First-principles data

At the DFT-HSE06 level, F on O's site in amorphous In-Ga-Zn oxide (In:Ga:Zn = 1:3:2) (at an O site originally bonded to Ga at 1.84 Å, Ga at 1.85 Å, Zn at 1.99 Å, Fermi level at the conduction band minimum, against ½F2 and ½O2) (remark: a learned potential made the glass; not checked against measurements; one site in one model; the ion has left its site, so it's more like an interstitial near a neutral vacancy) shows a formation energy (charge -1) of 0.43 eV.
At the DFT-HSE06 level, one Cl atom replacing one O atom in amorphous In-Ga-Zn oxide (In:Ga:Zn atomic ratio 1:4:1) (O site with Ga, Zn and In neighbors at 1.91, 1.92 and 2.44 Å in the pristine host, Fermi level at the CBM, relative to ½Cl2 and ½O2) (remark: a learned potential made the glass; not checked against measurements; one site in one model) shows a formation energy (charge +1) of 1.37 eV.
At the RPBE//rev-vdW-DF2 level, dmap adsorbed on Al-terminated θ-CuAl2(001) (dmap: 1-dimethylamino-2-propoxide) (remark: the same calculation in rev-vdW-DF2 missed its lab check) shows a formation energy (against CH4(g), H2O(g), NH3(g) and H2(g)) of 4.50 eV.
At the rev-vdW-DF2 level, CH2CNCH2 adspecies on the Si termination of CoSi2(111) (remark: this method missed its lab check) shows a formation energy (against CH4(g), NH3(g) and H2(g)) of 4.07 eV.
At the r2SCAN+rVV10//rev-vdW-DF2 level, adsorbed CHCC on ε-TaN(10-11) (N termination) (remark: the same calculation in rev-vdW-DF2 missed its lab check) shows a formation energy (against CH4(g) and H2(g)) of 3.73 eV.
According to r2SCAN+rVV10//rev-vdW-DF2, Ir(acac) adsorbed on Ir(211) (acac: acetylacetonate) (remark: the same calculation in rev-vdW-DF2 missed its lab check) has a formation energy (against Ir(s), CH4(g), H2O(g) and H2(g)) of 4.14 eV.
At the DFT-HSE06 level, O vacancy near the amorphous Al2O3/amorphous In3GaZn2O8 interface (site in the amorphous Al2O3 film, 4.2 Å off interface 1, CN = 3 (Al), electron chemical potential at the a-In3GaZn2O8 VBM, with respect to O2 molecules) (remark: one site in one model; not converged with the cell's size; a lower structure may be missing; not checked against measurements) shows a formation energy (charge +2) of -0.99 eV.
According to r2SCAN+rVV10//rev-vdW-DF2, Ti(cyclo[CCHCHCHCHCH])(C6H6) adsorbed on N/Ti-terminated TiN(100) (remark: the same calculation in rev-vdW-DF2 missed its lab check) has a formation energy (against Ti(s), CH4(g) and H2(g)) of 12.94 eV.
According to optB88-vdW//rev-vdW-DF2, CF3C(O)O(ads) on Ru(0001) (remark: the same calculation in rev-vdW-DF2 missed its lab check) has a formation energy (against H2O(g), CH4(g), HF(g) and H2(g)) of 3.06 eV.
According to HISS, interstitial H near the interface of SiO2 on the polar faces of GaN (0.1 Å into the amorphous SiO2 from interface 2, the N face, (000-1), of GaN against SiO2, bonded to 1 N at charge +1, bonded to 1 Si at charge -1, Fermi level at the VBM of GaN, against H2 molecules) (remark: one site in one model; not checked against measurements) has a formation energy (charge +1) of -3.16 eV and a formation energy (charge -1) of 4.36 eV.
At the r2SCAN+rVV10//rev-vdW-DF2 level, CH3CH(ads) on Mo(111) (remark: the same calculation in rev-vdW-DF2 missed its lab check) shows a formation energy (against CH4(g) and H2(g)) of 1.25 eV.
According to rev-vdW-DF2, CNH adsorbed on Si-terminated TiSi(210) (axes b < c < a) (remark: this method missed its lab check) has a formation energy (against CH4(g), NH3(g) and H2(g)) of 1.71 eV.
At the RPBE//rev-vdW-DF2 level, Rh(C2H5)F5(ads) on Rh(111) (remark: the same calculation in rev-vdW-DF2 missed its lab check; some starts fell apart, so it may be short-lived) shows a formation energy (against Rh(s), CH4(g), HF(g) and H2(g)) of 4.80 eV.
At the r2SCAN+rVV10//rev-vdW-DF2 level, CH3N(CH3)CHCN(CH3)CH3(ads) on Co(0001) (remark: the same calculation in rev-vdW-DF2 missed its lab check) shows a formation energy (against CH4(g), NH3(g) and H2(g)) of 5.80 eV.
At the rev-vdW-DF2 level, CH adsorbed on Ni/Si-terminated NiSi(111) (remark: this method missed its lab check) shows a formation energy (against CH4(g) and H2(g)) of 0.94 eV.
At the DD-PBE0 level, the Cl_O defect in a-Ga-Zn-O (Ga/Zn = 1/1) (on a threefold O site with Ga (1.84, 1.86 Å) and Zn (1.94 Å) neighbors in the defect-free host, Fermi energy at the conduction band edge, with respect to ½Cl2 and ½O2) (remark: a learned potential made the glass; not checked against measurements; one site in one model; includes a lasting rearrangement of the glass) shows a formation energy (charge -1) of 2.48 eV.